Simulation summary

| Compound | System | Method | Ru Hirshfeld charge (first reactant) [e] | r(F-H) for the reacting bond of reactant 2 [Å] | F-H Mayer BO (reacting bond, reactant 2) | Hirshfeld charge at the F center of the second reactant [e] |
|---|---|---|---|---|---|---|
| gas-phase oxidative addition Ru(chd)(CO)2 + HF → RuH(chd)F(CO)2 | chd: 1,3-cyclohexadiene | ωB97X-D3(BJ) | 0.30 | 0.93 | 0.97 | -0.22 |